Compound; Symmetry; System; Functional; S (p-type, 10²¹ cm⁻³, 600 K, 1/τ ∝ DOS) [uV/K]
tetragonal ordered Hg0.2Cd0.8S; I-4; temperature: 600, bands: hse06, doping: 21; Boltzmann transport with scattering in proportion to the density of states (r2SCAN's bands fitted to HSE06's, with spin-orbit coupling); 78